First-principles data

Compound & Symmetry & System & Theory & Remark & Result \\
\hline
Ru(0001) with adsorbed CHCOH & - & - & detailed balance with unit sticking on RPBE//rev-vdW-DF2 & the same calculation in rev-vdW-DF2 missed its lab check on binding energies & log10 k_des (s⁻¹) at 200 °C -10.9; log10 k_des (s⁻¹) at 300 °C -5.9; log10 k_des (s⁻¹) at 400 °C -2.4 \\
gaseous BCl2(Me-amd) & - & name: dichloro(N,N'-dimethylacetamidinato)borane & binary-encounter-Bethe (BEB) theory on Hartree-Fock orbitals with an ωB97M-V threshold & not checked against measurements & total electron impact ionisation cross-section at 10 eV 0.192 Å²; total electron impact ionisation cross-section at 12 eV 0.766 Å²; total electron impact ionisation cross-section at 15 eV 2.77 Å²; total electron impact ionisation cross-section at 20 eV 7.12 Å²; total electron impact ionisation cross-section at 30 eV 14.0 Å²; total electron impact ionisation cross-section at 50 eV 19.9 Å² \\
In-Zn-O in the amorphous phase (In:Zn at. ratio 5:1) & - & O atom (bonded to 3 In and 1 Zn; 2.88 Å from the defect) at interstitial H (charge +1; as a hydroxyl; nearest metals In at 2.4 Å, Zn at 2.5 Å, In at 2.6 Å, Zn at 2.9 Å and In at 3.2 Å) & DFT (r2SCAN) & such values missed their lab check; a learned potential made the glass & ¹⁷O QCC (C_Q) 1.48 MHz; EFG tensor asymmetry 0.40 \\
amorphous Al2O3 with 7.2 OH per nm² & - & MoO2Cl2 adsorbed on a full inhibitor layer of CF3COOH (bound by CF3COOH + OH* → C2O2F3* + H2O; 3.6 per nm²), 1.11 nm² cell & transition-state theory on optB88-vdW//r2SCAN+rVV10 & not checked against measurements; one patch of a glass that a learned potential made; the slab has a lower form; with estimated vibrations & Arrhenius Ea for molecular desorption at 400 °C 0.79 eV; lg(k_des/s⁻¹), molecular desorption, T = 250 °C 10.1; lg(k_des/s⁻¹), molecular desorption, T = 400 °C 11.8; lg(k_des/s⁻¹), molecular desorption, T = 550 °C 12.9 \\
methylated a-SiO2 slab modeling SiOCH, bearing 2.8 Si-CH3 groups and 1.4 OH groups per nm² & - & reaction O-H* + Ti(NMe2)4 → O-Ti(NMe2)3* + HNMe2 (Ti(NMe2)4 = tetrakis(dimethylamido)titanium), 1.45 nm² supercell, gas pressure 10 Pa & transition-state theory on HSE06-D3(BJ)//r2SCAN+rVV10 & r2SCAN+rVV10 missed its lab check on sticking probabilities; an upper limit; no saddle was found; one patch of a glass that a learned potential made; the slab may have a lower form & decadic logarithm of the reaction probability per incident molecule at 250 °C 0.0 \\
wurtzite GaN & P63mc & interstitial N, in its lowest form at each charge & hybrid DFT (HSE06) & not checked against measurements & lowest principal value of the force dipole tensor at defect charge q = -1, Fermi level at the top of the valence band (positive when it dilates the crystal) 10.9 eV; intermediate principal double-force moment of the defect (elastic dipole, positive = expansive), charge -1, Fermi level at the top of the valence band 12.1 eV; largest principal value of the elastic dipole tensor in charge state -1 with the Fermi level at the VBM (positive for lattice expansion) 23.3 eV \\
anatase TiO2 & I4_1/amd, tetragonal & Mn_Ti center, ground-state configuration in each charge state & DFT (r2SCAN) & the supercell may bias an open shell's anisotropy; not checked against measurements & formation energy shift per percent of tensile biaxial (001) strain, q = -2, at EF = EV -156 meV/%; strain derivative of the defect formation energy under uniaxial tension along [100], charge state -2, Fermi level at the VBM -63 meV/% \\
[WO2(C4H4O6)(OH)]− in water & - & octahedral, singlet, ligand bound by 1 alcohol O and 2 carboxyl O, protonated at alcohol O and carboxyl O; ligand, in any protonation state: L-tartrate & B3LYP-D4/C-PCM with 12 explicit outer waters & - & mean bond length from W to the ligand's alcohol O 1.958 Å; average distance from tungsten to the coordinated carboxyl oxygen 2.333 Å; ⟨r(W–O_oxo)⟩ 1.750 Å; mean tungsten–oxygen distance for coordinated OH⁻ 1.903 Å; number of solute–H···OH₂ hydrogen bonds to the outer waters 3; number of solute–outer water hydrogen bonds with the solute as acceptor 8 \\